Q: What does optB88-vdW//rev-vdW-DF2 give for H2O* dissociation to OH* + H* on O/Ir(111) with 9.7 O atoms/nm² (1.03 nm² cell) (remark: not checked against measurements; the layer rearranges into a higher form than its reference, and a lower one may exist; the search may have missed a lower arrangement of the layer)?
A: The reaction energy (each species adsorbed separately) is 1.01 eV.